Computed values

* HfMn$_{2}$Sb$_{2}$ [I4/mmm, #139]: r²SCAN elastic constant C13 56.67 GPa, elastic constant C33 120.4 GPa, elastic constant C44 26.19 GPa, largest spin moment on one atom 3.670 μB, Poisson's ratio (Hill average) 0.363